DFT results

| crystal | space group | case | method | result |
|---|---|---|---|---|
| NiCoF6 | R-3 | - | HSE06 | volume 11.4 Å³/atom |
| Ni2CrCl6 | Pnnm | - | r2SCAN+U+rVV10 | net moment 0.00 μB/atom |
| Eu2Lu4Zn3Al3 | I4/mmm | - | r²SCAN | net moment 0.00 μB/atom |
| SrCa2Ge2O7 | I4/mmm | - | r2SCANh | calculated band gap 3.55 eV |
| RbCN | R3m | - | PBEsol | calculated band gap 4.72 eV |
| LiZrPdTl | F-43m | - | HSE06 | calculated least direct gap 1.49 eV |
| K3W2Mo2O12 | P4/mmm | - | r²SCAN | volume 12.4 Å³/atom |
| Mn2CrBr6 | Pnnm | element: Cr | r2SCAN+U+V | mean U by linear response in r2SCAN 5.36 eV; mean V to the ligands by linear response in r2SCAN 0.19 eV |
| LiPb2O2Br | Cm | - | a learned potential, which relaxed it where DFT didn't | volume, as a learned potential alone relaxes it 21.52 Å³ per atom; formation energy, as a learned potential alone relaxes it -1.292 eV per atom; energy above rivals, as a learned potential alone relaxes it 78 meV per atom |
| Lu2O2IBr | P21/m | - | HSEsol | energy of formation -2.95 eV/atom |
| MnRe2O6 | C2/m | - | the learned potential PET-OMATPES, at its own relaxed structure and not DFT's | volume in a learned potential, at its own relaxed structure 10.83 Å³ per atom; formation energy in a learned potential, at its own relaxed structures -1.701 eV per atom; energy above rivals in a learned potential, at its own relaxed structures 0.0 meV per atom |
| CsK2Au3As2 | R-3m | - | r2SCAN+rVV10 | volume 28.1 Å³/atom |